Ga vacancy near the interface between Al₂O₃ and In₀.₅Ga₀.₅As(110), 1.0 Å into the In0.5Ga0.5As from interface 1, the upper (110) face of In0.5Ga0.5As against Al2O3, at a site bonded to 3 As + 1 O, Fermi level at the VBM of In0.5Ga0.5As, against α-Ga by DFT-HSE06 (remark: one site in one model; the defect moves or rebonds away from this site; not converged with the cell's size; a hybrid's energy for a metal is a doubtful reference; not checked against measurements) -> defect formation energy E_f for q = +3 2.12 eV
hydroxylated anatase TiO2(001), with 4.7 terminal OH per nm², S atom (bonded to H and C, and to Ti of the surface) of intact adsorbed HexSH, coverage 0.78 per nm² by r2SCAN ΔSCF on r2SCAN+rVV10 geometries (remark: its lab check passed, but had no case like this; the real surface's full reconstruction is left out) -> S 2p3/2 core ionization energy (relative to the vacuum level of the surface with no adsorbate, calibrated using one experimental peak) 168.96 eV
otherwise H-covered Ge(001)-2×1, reaction PH2* + H* → PH* + H2(g) (elimination from an adsorbed fragment; the group's H leaves with the other site's H) at neighbouring atoms of two dimers in one row (Ge-PH2 and Ge-H), 2.56 nm² cell by r2SCAN+rVV10 (remark: not checked against measurements; the path's product lies well above the lowest) -> reaction energy to the separated products 2.03 eV
hydroxylated α-quartz SiO₂(0001) (9.7 geminal silanols/nm²), etch step (*O)2SiF(OH) + HF(g) + H2O(g) → (*O)2SiF2 + H2O(g) + H2O(g) (HF replacing OH, with H2O as the proton's relay), computational cell spanning 1.44 nm² in the surface plane by HSE06-D3(BJ)//r2SCAN+rVV10 with a ωB97M-V cluster correction (remark: not checked against measurements) -> co-adsorption energy of the two reactant molecules (negative if bound) -0.97 eV, ΔE (separated reactants → separated products) 0.11 eV, final-state energy relative to the separated reactants (products still adsorbed) -0.95 eV, total desorption energy of the two gaseous products 1.06 eV
S-for-O substituted monoclinic HfO₂(1̄11) at 5.3 atoms/nm², from an initially bare slab, recoil ejection of HfS from the surface, single trajectory, E_recoil = 19.02 eV, HfS with its bridging ligands kicked collectively along the outward normal, 3 Hf–O + 2 Hf–S + 1 S–Hf bonds to the surface, Hf depth 1.44 Å below the top atom, cell area 1.31 nm², 0 K, leaving fragment = kicked atoms + ligands still attached − any lost by r2SCAN molecular dynamics (remark: may be off, as the trajectory didn't conserve energy well) -> height gained by the departing fragment at t = 111.06 fs 3.54 angstrom, height gained by the departing fragment at t = 135.06 fs 4.03 angstrom, height gained by the departing fragment at t = 168.06 fs 4.53 angstrom, height gained by the departing fragment at t = 216.06 fs 5.00 angstrom, height gained by the departing fragment at t = 274.77 fs 5.53 angstrom, height gained by the departing fragment at t = 334.42 fs 6.02 angstrom
reconstructed amorphous Si₃N₄ with NH₂ and NH, plus 5.2 HF per nm², recoil ejection of SiF(NH2)2 from the surface, SiF(NH₂)₂ recoiling as a unit along the outward normal, bound to the surface by 1 Si–N bond, its Si initially 1.87 Å below the uppermost atom, 1.16 nm² supercell at 0 K by RPBE on r2SCAN geometries (remark: not checked against measurements; a learned potential made the glass) -> unrelaxed binding energy of SiF(NH₂)₂ (cost of removal as a neutral unit, all atoms fixed) 4.66 eV
bare GaN(10-10), ordered monolayer of the carboxylic acid C9H18O2 (R-COOH → RCOO* + H*, R = octyl, H* on a surface anion), 4.06 molecules per nm², 2 per cell by rev-vdW-DF2 (remark: not checked against measurements) -> energy change per molecule on reaction of the gas with the uncoated surface (negative if energy is released) -3.64 eV, SAM formation energy per area vs the unfunctionalized surface and gas-phase precursor (favorable when negative) -14.8 eV/nm²
amorphous In-Ga-Zn oxide (In:Ga:Zn = 1:4:1), O atom (bonded to 1 In and 2 Ga at 1.90 to 2.08 Å), defect-free, quenched sample 5 by DFT-r2SCAN (remark: such values missed their lab check; a learned potential made the glass) -> ¹⁷O NMR quadrupolar coupling parameter C_Q 5.53 MHz, EFG tensor asymmetry 0.05
molybdenum (Im3̄m), cleavage fracture on a (100) plane decorated with Zn_Mo substitutional defects, 1 Zn per 4 primitive in-plane unit cells (planar density 2.52 × 10¹⁴ cm⁻²), electrically neutral cell, fracture plane between layers initially 1.58 Å apart by DFT-r2SCAN (remark: r2SCAN probably overstates the clean faces' magnetism) -> max. atomic magnetic moment (rigid opening displacement δ = 2.2 Å) 0.94 Bohr magnetons, maximum local magnetic moment at large rigid separation 1.08 Bohr magnetons
subsurface B interstitial at the Si-terminated (112) surface of tetragonal WSi₂, 1.2 B atoms/nm², lowest-energy site within 2.15 Å below the surface by BEEF-vdW on rescaled rev-vdW-DF2 geometries (remark: the same calculation in rev-vdW-DF2 missed its lab check on pure metals; reference state: metastable, as a structure with a displaced host atom lies lower) -> energy relative to the B adatom -0.63 eV
a-In-Zn-O (cation ratio In:Zn = 1:2), O atom (bonded to 1 In and 3 Zn; 3.42 Å from the defect) at an O vacancy (charge +2; the missing O was bonded to 2 In and 2 Zn; nearest metals Zn at 2.1 Å, Zn at 2.3 Å, In at 2.4 Å, In at 2.4 Å and Zn at 2.8 Å) by LAK on r2SCAN geometries (remark: such values missed their lab check; a learned potential made the glass; includes a lasting rearrangement of the glass) -> ¹⁷O NMR quadrupolar coupling parameter C_Q -1.78 MHz
hexagonal Al₀.₆₇Sc₀.₃₃N (layered, basal planes fixed flat) with site occupancies of 2.08% Si (cation) and 2.08% C (anion), 0 GPa, Al₃₁Sc₁₆SiCN₄₇ quasirandom supercell, single configuration by DFT (LDA) (remark: the same calculation in HSE06 missed its lab check) -> calculated E_gap (counting any defect levels) 1.23 eV
adsorbate-free hexagonal La₂O₃(0001), surface O atom (bonded to 4 La; 1.1 Å below the adsorbate-free surface's top heavy atom) beside reacted SiHCl3 (split into Cl2HSi (on La and O) and Cl (on La)), adsorption density 0.83 nm⁻² by HSE06 ΔSCF on r2SCAN+rVV10 geometries (remark: its lab check passed, but had no case like this; other products may be lower; a little less sure, as it converged slowly) -> O 1s core ionization energy (relative to the vacuum level of the surface with no adsorbate, calibrated using one experimental peak) 532.91 eV
amorphous indium gallium zinc oxide with an atomic ratio of In:Ga:Zn = 3:1:1, O atom (bonded to 1 In and 2 Ga at 1.82 to 2.30 Å), melt-quench model no. 6, without defects by HSE06 on r2SCAN geometries (remark: such values missed their lab check; a learned potential made the glass) -> ¹⁷O NMR quadrupolar coupling parameter C_Q 5.43 MHz
Si4O5N2 on Si(001), Si atom (bonded to 1 F at 1.58 Å, 2 O at 1.64 to 1.66 Å and 1 N at 1.76 Å; bonded to the added F; 2.4 Å into the amorphous Si4O5N2 from the interface) at an O vacancy with added F (charge -1; 2.1 Å into the amorphous Si4O5N2 from the interface) in a stack by PBEsol ΔSCF on HSE06 geometries (remark: atoms' shifts narrowly missed their lab check; one small model of the interface; the frozen core made Si's shifts 12% too large in test molecules; includes this model's interface dipole) -> ΔBE(Si 2p) vs. the interior mean of defect-free Si 3.51 eV, Si 2p binding energy shift due to initial-state effects, relative to the line averaged over the silicon interior before the defect is introduced 1.86 eV, contribution of final-state effects to ΔEB(Si 2p), measured from the mean EB inside the Si without the defect 1.65 eV
reaction Ni(EtCp)2* → Ni(cyclo[C(CHCH3)CHCHCHCH])(EtCp)* + H* on Al/Ni-terminated NiAl(110) precovered with 7.3 CH3 per nm², 1.64 nm² of surface per periodic cell by r2SCAN+rVV10//rev-vdW-DF2 (remark: the same calculation in rev-vdW-DF2 missed its lab check on clean surfaces' barriers) -> activation energy from the adsorbed reactant 1.40 eV, transition-state energy relative to the gas-phase reactant 0.56 eV, coverage-induced shift of the transition-state energy from its clean-surface value, both relative to the gas phase 0.47 eV